Simulation summary

Compound; Case; Method; Minimum Zr–N distance between central atom and ligand [Å]; Maximum centre-to-ligand Zr–N distance [Å]; Minimum bond angle θ(N–Zr–N) [degrees]; θ_max(N–Zr–N) [degrees]
gaseous Zr(NCO)(NMe2)3; name: tris(dimethylamido)(isocyanato)zirconium; ωB97X-D3(BJ); 2.020; 2.112; 109; 110